Simulation summary

monoclinic WMoS2Se2 (Cm), sheet, 2 layers
functional: optB88-vdW
remark: doubtful
EA: 4.20 eV

orthorhombic MgCd2Zn2Te5(010) slab (Imm2), 8.9 Å film
functional: PBE+D3
EA: 3.29 eV

2H-WSSe (P6_3mc), sheet, 2 layers
functional: r2SCAN
remark: doubtful
EA: 4.73 eV

CdTiCl6 (C2), sheet, 1 layer
functional: PBE+D3(BJ)
EA: 5.76 eV

orthorhombic InGaAlAs3(010) slab (Imm2), 10.3 Å film
functional: PBE0@PBE
EA: 3.63 eV

rhombohedral ordered Ga0.25In0.75As(11-20) slab (R3m), 8.6 Å film
functional: HSE06+D3(BJ)-ATM
EA: 3.89 eV

trigonal CdZnNF(11-20) slab (P3m1), 5.1 Å film
functional: PBE
EA: 4.72 eV

Ga3AlP2As2 (Cm), (010) surface, 9.8 Å film
functional: PBEsol
EA: 4.44 eV